Computed values

When hexagonal K3BaSi8 (potassium barium silicide) (P6/mmm, No. 191) is calculated with r2SCAN, for the best-conducting or the mean polarisation, the energy of the lowest plasmon for the best-conducting or the mean polarisation is 2.01 eV.
When orthorhombic CaLa2Bi2HfO4 (Amm2, No. 38) is calculated with r2SCAN, for the best-conducting or the mean polarisation, the energy of the lowest plasmon for the best-conducting or the mean polarisation is 2.04 eV.
We ran r2SCAN, for the best-conducting or the mean polarisation on trigonal ScTi2N3 (scandium titanium nitride) (P-3m1, No. 164) (remark: above a zero of ε1 at 2.35 eV that is too damped to count) and found that its energy of the lowest plasmon for the best-conducting or the mean polarisation is 12.61 eV.
When La7Pt3 (P63mc) is calculated with r2SCAN, for the best-conducting or the mean polarisation (remark: above a zero of ε1 at 3.18 eV that is too damped to count), the energy of the lowest plasmon for the best-conducting or the mean polarisation is 10.87 eV.
When tetragonal In5Pb2Te2 (indium lead telluride) (P4/nmm, No. 129) is calculated with r2SCAN, for the best-conducting or the mean polarisation (remark: above a zero of ε1 at 1.62 eV that is too damped to count), the energy of the lowest plasmon for the best-conducting or the mean polarisation is 12.82 eV.
When hexagonal ZrBeAl intermetallic (P-6m2, No. 187) is calculated with r2SCAN+rVV10, for the best-conducting or the mean polarisation (remark: above a zero of ε1 at 1.37 eV that is too damped to count), the energy of the lowest plasmon for the best-conducting or the mean polarisation is 16.94 eV.
We ran r2SCAN, for the best-conducting or the mean polarisation on cubic Sr4Ni3H12 (strontium nickel hydride) (Im-3m, No. 229) and found that its energy of the lowest plasmon for the best-conducting or the mean polarisation is 1.96 eV.
We ran r2SCAN+rVV10, for the best-conducting or the mean polarisation on tetragonal AgCuMgAlSe4 (I-4, No. 82) (wavelength: 1064, thickness: 10) and found that its energy of the lowest plasmon for the best-conducting or the mean polarisation is 1.40 eV.
We ran r2SCAN, for the best-conducting or the mean polarisation on tetragonal Ni15Zn4As (nickel zinc arsenide) (P4/mmm, No. 123) (remark: above a zero of ε1 at 11.91 eV that is too damped to count) and found that its energy of the lowest plasmon for the best-conducting or the mean polarisation is 14.15 eV.
We ran r2SCAN+rVV10, for the best-conducting or the mean polarisation on orthorhombic PbLuMn2Te8 (lead lutetium manganese telluride) (Amm2, No. 38) and found that its energy of the lowest plasmon for the best-conducting or the mean polarisation is 1.94 eV.
We ran r2SCAN+rVV10, for the best-conducting or the mean polarisation on monoclinic Cu2Ge3As2Te2 (Pc, No. 7) (wavelength: 1064, thickness: 10) (remark: above a zero of ε1 at 1.50 eV that is too damped to count) and found that its energy of the lowest plasmon for the best-conducting or the mean polarisation is 16.48 eV.
We ran r2SCAN, for the best-conducting or the mean polarisation on hexagonal BaY4Ga2Te4 (barium yttrium gallium telluride) (P63/mmc, No. 194) (remark: above a zero of ε1 at 1.47 eV that is too damped to count) and found that its energy of the lowest plasmon for the best-conducting or the mean polarisation is 14.21 eV.